First-principles data

[r2SCAN] zinc-blende Si0.5Ge0.5, interstitial C atom, ordered alloy, total magnetic moment 0 μB for q = 0 and 1 μB for q = -1 (remark: such values missed their lab check): full width at half maximum of the emission band at 0 K for electron capture at charge 0 = 0.03 eV, emission FWHM at 0 K for hole capture in charge state -1 = 0.12 eV
[r²SCAN ΔSCF on r²SCAN+rVV10 geometries] Ir(111), with a quarter layer of O in fcc hollows (2×2), surface Ir atom (bonded to 9 Ir, and to Cl of the adsorbate; 1.2 Å below the adsorbate-free surface's top heavy atom; one of 3 alike) beside reacted Cl2 (split into 2 × Cl (on Ir)), coverage 0.98 per nm² (remark: other products may be lower): Ir 4f7/2 core-level binding energy (CLBE, Fermi-level reference, aligned to one measured peak) = 60.62 eV, Ir 4f7/2 relative binding energy (substrate line set to zero) = -0.18 eV, initial-state part of BE(Ir 4f7/2) − BE(substrate Ir 4f7/2) = -0.20 eV, final-state contribution to the Ir 4f7/2 core-level shift relative to the substrate peak = 0.02 eV